A Cd substitutional on Cu (Cd_Cu) in copper germanium telluride in Imm2 (dopant: Cd, 25%) was studied in PBEsol+SOC, where its density of states within about 0.4 eV of the Fermi level equals 0.223 states/eV per atom. Within PBEsol+DMFT, a Co substitutional on Au (Co_Au) in AuTlS₂ in P4/mbm (sublattice concentration 1/8) is found to have a largest lasting moment of a d shell in the paramagnet of 2.075 μB and a largest instantaneous moment of a d shell of 2.274 μB. Within HSE06+D3(BJ), a neutral Se self-interstitial (Seᵢ) in HfPt₄Se₁₀ in P3̄m1 (45-site supercell, all Δμ = 0 relative to the elemental phases) (remark: doubtful: it includes the strain energy of another functional's geometry) is found to have a formation energy of 0.86 eV. Within DFT-LDA, a 2D sheet of NbMoS₂Se₂ in Cm (1-layer) (remark: doubtful: it includes the strain energy of another functional's geometry) is found to have a formation energy of -0.92 eV per atom. A neutral Cu-on-Sc antisite in ScCoCuIn in F-43m (32-atom cell, from the pure elements) was studied in BEEF-vdW (remark: doubtful: it includes the strain energy of another functional's geometry), where its formation energy equals 1.33 eV. Within HISS, SrAg₂Te₂ in C2/c is found to have a calculated band gap of 2.12 eV. Within r²SCAN, a Bi substitutional on Nb (Bi_Nb) in rock-salt columbium carbide (sublattice concentration 1/16) is found to have a density of states within about 0.4 eV of the Fermi level of 0.317 states/eV per atom. In₂AlBSb₄ in Cm was studied in r²SCAN, where its volume equals 29.1 Å³ per atom. Within r²SCAN, the (110) surface plane of RhNiAl₂ in Fm3̄m (thickness t = 8.3 Å) is found to have a work function of 4.94 eV. Within vdW-DF-cx, the (100) surface plane of D022 niobium trialuminide in I4/mmm (thickness t = 7.6 Å) is found to have a work function of 4.13 eV. The (112̄0) surface plane of In₂Al₂NP₃ in P3m1 (thickness t = 3.8 Å) was studied in HSE12s, where its calculated smallest direct gap equals 3.015 eV. Within HSE, a P substitutional on S (P_S) (site 1 of 2) in discandium trisulfide in C2/c (sublattice concentration 1/30) is found to have a calculated widest gap near the Fermi level of 1.546 eV, a calculated gap between filled and empty levels of 1.546 eV and a net spin moment of the cell of 1 μB. As measured, undoped Sc2S3 (Fddd) has a band gap of 2.8 eV. Within GGA-PBEsol, a Ta substitutional on Hf (Ta_Hf) (next to 5 Hf, 4 Rh and 4 Zr) in ordered Hf₁.₅Zr₀.₅Rh in P4mm (sublattice concentration 1/12) is found to have a substitution energy of 0.45 eV. Within r²SCAN, an In substitutional on Zn (In_Zn) (4-fold site) in Sr₃Pt₄Zn₄ in C2/m (sublattice concentration 1/12) is found to have a lattice constant a of 6.093 Å, a lattice constant b of 26.19 Å, a lattice constant c of 4.311 Å, a mean distance from the doped site to its 4 nearest neighbours of 2.669 Å and a change in volume per atom of 1.200 %. AlTaS₄ in P2/m was studied in HSE06+D3(BJ), where its calculated band gap equals 0.56 eV. Within HSE, neutral antisite Al on the Ga sublattice (Al_Ga) (next to 3 P and 1 Sb) in Ga₄Al₂P₃Sb₃ in Pm (simulation box of 24 atoms) is found to have a calculated widest gap near the Fermi level of 0.593 eV and a calculated gap between filled and empty levels of 0.593 eV.